Computed values

r²SCAN run on orthorhombic NiRh₆Ga₅ (space group Immm) finished: cell volume per atom = 13 Å3/atom
r²SCAN run on YPdPtAu (space group Pmmm) finished: real part of the dielectric constant at a wavelength of 633 nm = 3.1, imaginary permittivity ε″ at 633 nm = 30